Calculated properties

gaseous ScF2, name: scandium difluoride | ωB97X-D3(BJ) | Sc-F distance (center to ligand): 1.840 Å | F-Sc-F angle: 122 degrees
gaseous ScFCl2, name: dichlorofluoroscandium | ωB97X-D3(BJ) | Sc-F distance: 1.820 Å | Sc-Cl distance (center to ligand): 2.283 Å | Cl-Sc-Cl angle: 122 degrees | Cl-Sc-F angle: 119 degrees
gaseous ScFCl2⁻, doublet, anion of: dichlorofluoroscandium | ωB97X-D3(BJ) | Sc-F distance: 1.907 Å | Sc-Cl distance (center to ligand): 2.411 Å | Cl-Sc-Cl angle: 123 degrees | smallest Cl-Sc-F angle: 118 degrees | largest Cl-Sc-F angle: 119 degrees
gaseous ScF2⁻, singlet, anion of: scandium difluoride | ωB97X-D3(BJ) | Sc-F distance (center to ligand): 1.882 Å | F-Sc-F angle: 118 degrees